Relaxed structures from a DFT study of S on Ge's site at the 30° Shockley partial in Ge (Fd-3m)

They can include metastable forms and reference structures, such as a clean host or a free molecule. Learned potentials proposed many of the starting structures, and made any amorphous part.

The defect in the dipole's cell (Ge575S, charge -2), relaxed in r2SCAN:
576
Lattice="21.4749 -19.7064 0.976 20.3655 19.7064 -0.8394 0 0 16.0607" pbc="T T T"
Ge 12.511 9.426 -0.33
Ge 28.775 10.242 -0.279
Ge 17.226 6.141 -0.156
Ge 26.499 6.96 -0.175
Ge 26.473 9.408 -0.19
Ge 14.853 10.233 -0.213
Ge 14.878 12.702 -0.198
Ge 17.281 3.683 -0.084
Ge 24.25 3.682 -0.059
Ge 24.193 6.136 -0.121
Ge 19.548 6.957 -0.125
Ge 19.527 9.416 -0.147
Ge 21.847 10.233 -0.142
Ge 21.854 12.692 -0.12
Ge 17.216 13.522 -0.135
Ge 24.17 13.514 -0.145
Ge 17.278 15.987 -0.066
Ge 24.207 15.971 -0.084
Ge 21.947 2.86 -0.035
Ge 19.617 16.811 -0.036
Ge 19.755 -0.416 0.096
Ge 26.686 -0.399 0.113
Ge 15.2 0.403 0.08
Ge 22.056 0.403 0.077
Ge 19.893 -2.872 0.199
Ge 12.936 -0.431 0.158
Ge 12.971 -2.903 0.289
Ge 26.892 -2.853 0.274
Ge 29.328 -6.943 0.435
Ge 10.748 -6.307 0.46
Ge 31.659 -6.08 0.545
Ge 10.742 -3.9 0.459
Ge 31.654 -3.587 0.464
Ge 8.411 -7.031 0.583
Ge 6.143 -2.894 0.697
Ge 34.022 -2.833 0.858
Ge 6.206 -0.408 0.866
Ge 3.951 0.43 0.956
Ge 41.254 -0.419 1.065
Ge 38.952 0.419 1.095
Ge 4.231 2.888 1.189
Ge 34.19 -0.366 1.256
Ge 6.6 3.69 1.277
Ge 6.646 6.157 1.367
Ge 34.529 3.766 1.476
Ge 34.565 6.203 1.528
Ge 8.995 6.943 1.586
Ge 32.209 3.027 1.719
Ge 29.935 7.045 1.708
Ge 29.929 9.472 1.722
Ge 11.346 10.271 1.651
Ge 9.601 -0.654 1.791
Ge 11.434 2.811 1.757
Ge 13.755 3.671 1.84
Ge 13.712 6.137 1.754
Ge 27.652 6.168 1.839
Ge 16.043 6.954 1.834
Ge 16.032 9.417 1.806
Ge 25.315 10.228 1.826
Ge 25.314 12.677 1.844
Ge 27.69 3.717 1.897
Ge 20.715 6.136 1.894
Ge 23.028 6.954 1.885
Ge 23.004 9.409 1.864
Ge 18.36 10.236 1.855
Ge 18.377 12.699 1.874
Ge 20.704 13.518 1.895
Ge 23.08 16.808 1.947
Ge 18.46 2.861 1.951
Ge 25.404 2.873 1.967
Ge 20.772 3.679 1.959
Ge 20.758 15.977 1.961
Ge 16.29 -0.42 2.142
Ge 23.216 -0.414 2.106
Ge 30.026 -0.378 2.055
Ge 11.749 0.384 2.138
Ge 18.59 0.406 2.102
Ge 25.498 0.415 2.082
Ge 18.745 -16.818 2.162
Ge 21.073 -15.989 2.152
Ge 21.128 -13.529 2.234
Ge 21.07 -3.691 2.219
Ge 16.423 -2.876 2.231
Ge 23.381 -2.869 2.227
Ge 16.509 -12.692 2.293
Ge 23.456 -12.708 2.258
Ge 16.518 -10.242 2.327
Ge 23.477 -10.246 2.294
Ge 18.83 -9.422 2.289
Ge 25.806 -9.429 2.347
Ge 18.811 -6.967 2.282
Ge 25.799 -6.964 2.33
Ge 14.172 -6.166 2.348
Ge 21.123 -6.147 2.273
Ge 14.131 -3.712 2.295
Ge 28.086 -3.67 2.329
Ge 32.187 0.661 2.34
Ge 28.126 -6.137 2.414
Ge 9.583 -3.011 2.433
Ge 30.406 -2.802 2.411
Ge 30.492 -10.277 2.516
Ge 11.89 -9.463 2.456
Ge 11.881 -7.024 2.482
Ge 32.84 -6.949 2.578
Ge 7.257 -6.218 2.611
Ge 7.278 -3.779 2.651
Ge 35.19 -6.163 2.771
Ge 35.237 -3.693 2.839
Ge 7.578 0.376 2.794
Ge 37.605 -2.894 2.926
Ge 2.83 -0.425 2.947
Ge 0.546 0.42 2.986
Ge 37.872 -0.431 3.114
Ge 35.611 0.412 3.161
Ge 7.801 2.824 3.265
Ge 35.684 2.892 3.416
Ge 10.175 6.08 3.629
Ge 33.419 7.011 3.562
Ge 10.171 3.584 3.69
Ge 31.095 3.888 3.72
Ge 31.08 6.296 3.71
Ge 12.511 6.937 3.734
Ge 12.516 9.421 3.686
Ge 26.495 6.98 3.847
Ge 26.471 9.429 3.832
Ge 14.855 10.234 3.799
Ge 28.778 10.26 3.753
Ge 14.879 12.704 3.811
Ge 14.95 2.855 3.894
Ge 28.861 2.899 3.895
Ge 17.274 3.677 3.936
Ge 17.22 6.136 3.862
Ge 24.192 6.145 3.899
Ge 19.543 6.955 3.892
Ge 19.527 9.415 3.867
Ge 21.848 10.235 3.874
Ge 21.862 12.694 3.893
Ge 17.218 13.515 3.885
Ge 24.181 13.516 3.869
Ge 24.229 15.975 3.927
Ge 21.943 2.865 3.986
Ge 24.243 3.689 3.965
Ge 17.277 15.976 3.953
Ge 19.614 16.807 3.982
Ge 22.216 -16.815 4.148
Ge 19.777 -0.414 4.113
Ge 26.633 -0.405 4.12
Ge 15.077 0.402 4.131
Ge 22.065 0.41 4.102
Ge 28.901 0.426 4.058
Ge 17.623 -15.98 4.201
Ge 24.556 -15.986 4.181
Ge 17.595 -3.696 4.24
Ge 19.896 -2.87 4.216
Ge 12.769 -0.455 4.237
Ge 17.662 -13.523 4.278
Ge 24.617 -13.524 4.267
Ge 19.979 -12.702 4.254
Ge 26.957 -12.711 4.34
Ge 19.99 -10.243 4.292
Ge 15.362 -9.424 4.347
Ge 22.31 -9.424 4.299
Ge 15.343 -6.974 4.343
Ge 22.293 -6.966 4.29
Ge 17.648 -6.15 4.291
Ge 24.615 -6.149 4.322
Ge 24.563 -3.69 4.26
Ge 12.973 -2.902 4.312
Ge 26.879 -2.856 4.302
Ge 13.062 -10.265 4.433
Ge 26.985 -10.24 4.368
Ge 29.334 -6.941 4.448
Ge 29.325 -9.426 4.494
Ge 10.698 -6.172 4.487
Ge 31.674 -6.086 4.547
Ge 10.684 -3.71 4.493
Ge 31.682 -3.591 4.48
Ge 8.4 -7.006 4.613
Ge 6.189 -2.928 4.706
Ge 34.082 -2.86 4.849
Ge 6.401 -0.459 4.814
Ge 4.099 0.409 4.918
Ge 32.303 0.643 4.919
Ge 41.254 -0.425 5.12
Ge 34.458 -0.418 5.151
Ge 38.98 0.419 5.162
Ge 4.253 2.879 5.193
Ge 6.615 3.681 5.27
Ge 6.655 6.153 5.372
Ge 34.583 3.776 5.459
Ge 34.585 6.213 5.541
Ge 32.289 2.992 5.622
Ge 9.001 6.943 5.594
Ge 29.936 9.46 5.748
Ge 11.347 10.275 5.662
Ge 11.404 2.792 5.788
Ge 13.7 6.124 5.776
Ge 27.656 6.164 5.847
Ge 29.947 7.027 5.755
Ge 16.029 9.412 5.819
Ge 13.737 3.652 5.863
Ge 27.707 3.71 5.9
Ge 20.714 6.14 5.911
Ge 16.034 6.947 5.851
Ge 23.026 6.957 5.905
Ge 23 9.411 5.884
Ge 18.36 10.23 5.87
Ge 25.31 10.231 5.85
Ge 18.383 12.691 5.889
Ge 25.305 12.679 5.872
Ge 20.709 13.516 5.908
Ge 30.27 -0.351 5.977
Ge 18.462 2.863 5.968
Ge 25.414 2.873 5.979
Ge 20.771 3.683 5.98
Ge 20.767 15.975 5.97
Ge 23.092 16.81 5.954
Ge 16.322 -0.421 6.115
Ge 23.219 -0.413 6.135
Ge 18.61 0.409 6.099
Ge 25.507 0.415 6.12
Ge 18.757 -16.814 6.186
Ge 21.08 -15.981 6.174
Ge 21.068 -3.688 6.238
Ge 16.427 -2.877 6.239
Ge 23.379 -2.868 6.248
Ge 21.132 -13.521 6.254
Ge 16.526 -12.685 6.305
Ge 23.459 -12.698 6.276
Ge 16.524 -10.235 6.343
Ge 23.482 -10.236 6.311
Ge 18.835 -9.418 6.307
Ge 18.811 -6.963 6.302
Ge 25.81 -6.952 6.346
Ge 21.124 -6.145 6.292
Ge 14.135 -3.715 6.317
Ge 28.108 -3.65 6.347
Ge 11.574 0.356 6.263
Ge 11.893 -9.464 6.447
Ge 25.813 -9.419 6.364
Ge 11.884 -7.028 6.446
Ge 14.177 -6.169 6.357
Ge 28.143 -6.124 6.427
Ge 30.446 -2.792 6.416
Ge 30.494 -10.276 6.531
Ge 32.838 -6.944 6.597
Ge 7.246 -6.22 6.649
Ge 9.549 -2.999 6.585
Ge 7.254 -3.784 6.71
Ge 35.193 -6.174 6.787
Ge 35.245 -3.71 6.861
Ge 37.604 -2.894 6.944
Ge 2.911 -0.422 6.913
Ge 7.389 0.414 6.921
Ge 0.631 0.421 6.966
Ge 37.826 -0.426 7.148
Ge 35.556 0.451 7.18
Ge 9.526 -0.647 7.259
Ge 7.763 2.848 7.299
Ge 35.673 2.916 7.441
Ge 10.164 6.088 7.648
Ge 33.43 7.007 7.58
Ge 10.152 3.593 7.711
Ge 31.164 3.717 7.717
Ge 31.131 6.172 7.711
Ge 12.51 9.43 7.703
Ge 12.503 6.944 7.751
Ge 26.472 9.411 7.845
Ge 14.855 10.23 7.813
Ge 28.779 10.236 7.776
Ge 14.884 12.696 7.826
Ge 14.964 2.853 7.907
Ge 28.874 2.905 7.905
Ge 17.224 6.144 7.877
Ge 24.193 6.139 7.914
Ge 19.545 6.96 7.91
Ge 26.499 6.963 7.865
Ge 19.525 9.418 7.887
Ge 21.844 10.237 7.894
Ge 21.851 12.695 7.915
Ge 17.223 13.513 7.895
Ge 24.167 13.518 7.892
Ge 29.062 0.457 8
Ge 21.949 2.861 7.999
Ge 17.278 3.686 7.952
Ge 24.253 3.684 7.982
Ge 17.291 15.974 7.963
Ge 24.205 15.974 7.952
Ge 19.63 16.809 7.992
Ge 19.76 -0.414 8.139
Ge 26.76 -0.398 8.096
Ge 15.194 0.403 8.116
Ge 22.065 0.406 8.133
Ge 22.236 -16.814 8.159
Ge 17.625 -15.98 8.22
Ge 24.573 -15.985 8.186
Ge 19.893 -2.869 8.235
Ge 12.931 -0.432 8.192
Ge 17.663 -13.521 8.298
Ge 24.625 -13.523 8.277
Ge 19.98 -12.7 8.273
Ge 26.966 -12.716 8.35
Ge 19.995 -10.241 8.309
Ge 22.315 -9.419 8.317
Ge 22.303 -6.959 8.305
Ge 17.64 -6.148 8.309
Ge 24.626 -6.14 8.338
Ge 17.59 -3.692 8.257
Ge 24.578 -3.679 8.274
Ge 12.97 -2.904 8.322
Ge 26.901 -2.852 8.321
Ge 13.049 -10.252 8.449
Ge 26.989 -10.242 8.383
Ge 15.359 -9.43 8.365
Ge 15.334 -6.979 8.361
Ge 29.327 -9.423 8.509
Ge 29.334 -6.936 8.468
Ge 10.746 -6.306 8.495
Ge 10.74 -3.898 8.493
Ge 31.675 -3.582 8.511
Ge 8.412 -7.034 8.627
Ge 31.672 -6.08 8.568
Ge 6.141 -2.889 8.734
Ge 34.076 -2.877 8.862
Ge 6.199 -0.403 8.905
Ge 3.942 0.432 8.995
Ge 34.427 -0.433 9.137
Ge 41.33 -0.426 9.101
Ge 39.058 0.42 9.129
Ge 4.229 2.891 9.223
Ge 6.6 3.691 9.307
Ge 6.646 6.159 9.399
Ge 34.58 3.762 9.504
Ge 34.588 6.202 9.564
Ge 8.995 6.947 9.615
Ge 11.342 10.285 9.682
Ge 9.595 -0.652 9.825
Ge 11.433 2.811 9.788
Ge 32.278 3.015 9.764
Ge 13.709 6.138 9.785
Ge 29.984 6.959 9.759
Ge 16.027 9.423 9.84
Ge 29.952 9.411 9.753
Ge 32.363 0.584 9.921
Ge 13.753 3.672 9.871
Ge 27.73 3.7 9.933
Ge 20.715 6.136 9.926
Ge 27.674 6.15 9.858
Ge 16.039 6.959 9.867
Ge 23.029 6.955 9.919
Ge 23.003 9.409 9.897
Ge 18.357 10.238 9.89
Ge 25.315 10.226 9.861
Ge 18.372 12.701 9.913
Ge 25.313 12.677 9.878
Ge 20.699 13.52 9.931
Ge 18.462 2.861 9.982
Ge 25.438 2.865 9.987
Ge 20.775 3.68 9.993
Ge 20.753 15.979 9.999
Ge 23.075 16.81 9.983
Ge 23.297 -0.408 10.132
Ge 30.12 -0.366 10.088
Ge 18.588 0.406 10.137
Ge 25.614 0.414 10.125
Ge 18.765 -16.815 10.202
Ge 21.086 -15.983 10.184
Ge 21.081 -3.684 10.25
Ge 16.288 -0.422 10.174
Ge 11.744 0.384 10.17
Ge 21.136 -13.523 10.269
Ge 16.525 -12.688 10.326
Ge 23.463 -12.702 10.289
Ge 23.483 -10.239 10.327
Ge 18.836 -9.417 10.321
Ge 18.817 -6.963 10.312
Ge 21.131 -6.141 10.305
Ge 14.13 -3.716 10.327
Ge 16.423 -2.878 10.263
Ge 23.396 -2.864 10.264
Ge 16.526 -10.239 10.359
Ge 25.813 -9.421 10.379
Ge 25.809 -6.955 10.363
Ge 14.172 -6.171 10.38
Ge 28.138 -6.126 10.45
Ge 28.11 -3.657 10.373
Ge 11.895 -9.471 10.492
Ge 11.881 -7.03 10.513
Ge 9.581 -3.009 10.465
Ge 30.437 -2.797 10.459
Ge 30.49 -10.27 10.551
Ge 32.831 -6.929 10.627
Ge 7.255 -6.217 10.647
Ge 7.276 -3.778 10.685
Ge 35.195 -6.18 10.797
Ge 7.574 0.379 10.829
Ge 35.251 -3.721 10.873
Ge 37.616 -2.901 10.95
Ge 2.829 -0.423 10.999
Ge 0.544 0.419 11.048
Ge 37.951 -0.444 11.118
Ge 35.716 0.42 11.106
Ge 7.799 2.828 11.298
Ge 35.673 2.887 11.484
Ge 33.424 6.985 11.602
Ge 10.17 3.587 11.72
Ge 10.173 6.084 11.66
Ge 12.51 9.429 11.718
Ge 31.125 6.152 11.765
Ge 12.508 6.943 11.764
Ge 14.85 10.241 11.835
Ge 28.79 10.232 11.773
Ge 14.95 2.854 11.923
Ge 28.9 2.886 11.929
Ge 31.2 3.71 11.887
Ge 17.218 6.138 11.892
Ge 24.204 6.136 11.923
Ge 19.542 6.955 11.923
Ge 26.512 6.961 11.875
Ge 19.525 9.415 11.899
Ge 26.48 9.412 11.856
Ge 21.846 10.235 11.906
Ge 14.868 12.713 11.857
Ge 21.859 12.695 11.926
Ge 17.208 13.522 11.922
Ge 24.178 13.515 11.901
Ge 21.96 2.862 12.009
Ge 17.273 3.678 11.966
Ge 24.265 3.68 11.989
Ge 17.261 15.985 11.998
Ge 24.226 15.975 11.96
Ge 19.6 16.81 12.019
Ge 19.8 -0.415 12.131
S 32.496 0.115 12.144
Ge 22.099 0.406 12.117
Ge 22.215 -16.814 12.186
Ge 17.614 -15.986 12.235
Ge 24.555 -15.983 12.215
Ge 19.902 -2.871 12.245
Ge 26.799 -0.379 12.173
Ge 15.075 0.401 12.16
Ge 29.114 0.447 12.213
Ge 17.662 -13.528 12.317
Ge 24.616 -13.521 12.301
Ge 19.977 -12.703 12.287
Ge 19.993 -10.243 12.324
Ge 22.313 -9.421 12.331
Ge 22.303 -6.96 12.321
Ge 17.65 -6.153 12.321
Ge 17.598 -3.698 12.269
Ge 24.591 -3.677 12.29
Ge 12.972 -2.905 12.342
Ge 26.911 -2.838 12.35
Ge 12.767 -0.457 12.267
Ge 26.956 -12.707 12.371
Ge 26.986 -10.236 12.402
Ge 15.361 -9.435 12.381
Ge 15.345 -6.982 12.374
Ge 24.626 -6.139 12.356
Ge 13.063 -10.286 12.463
Ge 29.323 -9.415 12.527
Ge 29.336 -6.929 12.491
Ge 10.7 -6.177 12.516
Ge 10.684 -3.713 12.522
Ge 8.407 -7.026 12.634
Ge 31.664 -6.043 12.594
Ge 31.661 -3.535 12.575
Ge 6.185 -2.924 12.738
Ge 34.089 -2.903 12.88
Ge 6.398 -0.457 12.851
Ge 34.502 -0.471 13.007
Ge 4.097 0.411 12.961
Ge 41.21 -0.423 13.177
Ge 38.916 0.416 13.232
Ge 4.251 2.881 13.227
Ge 6.612 3.683 13.303
Ge 6.654 6.154 13.403
Ge 34.415 3.692 13.495
Ge 34.562 6.145 13.574
Ge 8.999 6.946 13.625
Ge 11.342 10.281 13.695
Ge 32.219 2.529 13.826
Ge 11.403 2.793 13.818
Ge 13.699 6.126 13.804
Ge 29.965 6.988 13.775
Ge 29.944 9.429 13.766
Ge 13.737 3.653 13.891
Ge 27.728 3.688 13.945
Ge 20.719 6.136 13.936
Ge 27.668 6.141 13.878
Ge 16.033 6.949 13.881
Ge 23.032 6.951 13.927
Ge 16.026 9.415 13.853
Ge 23.003 9.406 13.908
Ge 18.357 10.232 13.902
Ge 25.315 10.223 13.872
Ge 18.377 12.695 13.922
Ge 25.309 12.672 13.896
Ge 20.704 13.518 13.94
Ge 18.467 2.861 13.992
Ge 25.431 2.868 14.007
Ge 20.778 3.679 14.001
Ge 20.759 15.978 14.004
Ge 23.085 16.809 13.986
Ge 16.327 -0.422 14.137
Ge 23.248 -0.414 14.149
Ge 18.617 0.407 14.115
Ge 25.544 0.411 14.134
Ge 18.74 -16.817 14.224
Ge 21.067 -15.987 14.208
Ge 30.581 -0.085 14.248
Ge 21.125 -13.527 14.287
Ge 16.497 -12.707 14.337
Ge 23.451 -12.702 14.308
Ge 23.479 -10.241 14.341
Ge 18.829 -9.423 14.336
Ge 18.813 -6.967 14.332
Ge 21.126 -6.146 14.321
Ge 14.136 -3.718 14.346
Ge 21.076 -3.688 14.265
Ge 16.428 -2.879 14.267
Ge 23.388 -2.869 14.274
Ge 11.577 0.357 14.291
Ge 16.518 -10.252 14.376
Ge 25.808 -9.419 14.396
Ge 25.815 -6.952 14.377
Ge 14.177 -6.173 14.386
Ge 28.16 -3.623 14.377
Ge 11.894 -9.475 14.474
Ge 11.886 -7.036 14.473
Ge 28.141 -6.103 14.467
Ge 30.452 -2.622 14.505
Ge 30.49 -10.273 14.562
Ge 32.824 -6.939 14.633
Ge 9.551 -3.001 14.613
Ge 7.249 -6.225 14.665
Ge 7.256 -3.789 14.732
Ge 35.174 -6.163 14.837
Ge 35.226 -3.695 14.924
Ge 2.892 -0.422 14.95
Ge 7.397 0.415 14.95
Ge 37.572 -2.877 14.987
Ge 0.603 0.419 15.011
Ge 37.627 -0.395 15.187
Ge 35.284 0.501 15.241
Ge 9.532 -0.648 15.286
Ge 7.764 2.849 15.33
Ge 35.619 2.948 15.459
Ge 33.405 6.995 15.6
Ge 10.152 3.594 15.741
Ge 31.129 3.742 15.718
Ge 10.165 6.089 15.678
Ge 31.098 6.182 15.78
Ge 12.504 6.942 15.78
Ge 14.966 2.853 15.935
Ge 28.958 0.419 16.041
Ge 28.857 2.885 15.981
Ge 22.228 -16.816 16.191
Ge 24.566 -15.987 16.219
Ge 17.59 -15.984 16.251
Ge 17.649 -13.526 16.326
Ge 24.621 -13.526 16.307
Ge 19.968 -12.704 16.302
Ge 19.989 -10.245 16.338
Ge 22.309 -9.425 16.345
Ge 22.298 -6.966 16.335
Ge 17.639 -6.15 16.337
Ge 17.59 -3.694 16.285
Ge 24.576 -3.687 16.303
Ge 26.961 -12.719 16.381
Ge 26.985 -10.247 16.412
Ge 15.353 -9.434 16.393
Ge 15.333 -6.982 16.391
Ge 24.618 -6.146 16.365
Ge 13.045 -10.262 16.478
Ge 29.321 -9.426 16.542
